Calculations on SrCa3Mg2Se6 (C2) with PBEsol (remark: doubtful: the cell and its end members may not have kept one structure) yield a Ca<sub>2</sub>MgSe<sub>3</sub>–Sr<sub>2</sub>MgSe<sub>3</sub> mixing energy (Immm endmembers as reference) of 4.556 meV per atom.